Computed values

PBE+D3(BJ) run on platinum disulfide (space group P-3m1), nanosheet, 2 layers finished: ionisation energy = 5.51 eV
HSE run on (100)-oriented Hg2ZnTeS2 surface (space group Imm2), 4.3 Å film finished: ionisation energy = 6.03 eV
r²SCAN+rVV10 run on TaNSe (space group P21/c), (001) surface, 8.4 Å film finished: ionisation energy = 5.83 eV
HSE run on MgGe5O6, nanosheet (remark: doubtful) finished: ionisation energy = 6.01 eV
HSEsol run on (11-20)-oriented α-germanium telluride surface, 4.2 Å film finished: ionisation energy = 5.02 eV
r²SCAN run on (010)-oriented monoclinic zirconia surface (space group P21/c), 10.5 Å film finished: ionisation energy = 3.73 eV
PBE+D3(BJ) run on 1T-SnSe2 (space group P-3m1), sheet, 5 layers finished: ionisation energy = 5.83 eV
r²SCAN run on (11-20)-oriented hexagonal indium nitride surface, 5.4 Å film finished: ionisation energy = 5.32 eV
GGA-PBE run on (010)-oriented hafnium silicate surface (space group Cmmm), 9.8 Å film finished: ionisation energy = 6.76 eV
HSE06@PBE run on (0001)-oriented beta-germanium nitride surface (space group P63/m), 6.2 Å film finished: ionisation energy = 7.05 eV
GGA-PBEsol run on (100)-oriented orthorhombic copper germanium selenide surface, 4.0 Å film finished: ionisation energy = 4.78 eV
GGA-PBEsol run on Ga4TeSeS2, nanosheet (remark: doubtful) finished: ionisation energy = 5.56 eV